hydroxylated anatase TiO2(001) with 4.7 terminal OH/nm², reaction O-TiF3* + H2O → O-TiF2(OH)* + HF (co-reactant's ligand exchange; following O-H* + TiF4 → O-TiF3* + HF; the grafted Ti is bonded to one O and one OH of the surface), 1.28 nm² surface cell / r2SCAN+rVV10 / transition-state Bader charge of the reacting Ti atom 2.40 e / transition-state Bader charge of the reacting F atom -0.78 e / transition-state Bader charge of the reacting O atom -1.21 e / transition-state Bader charge of the reacting H atom 0.72 e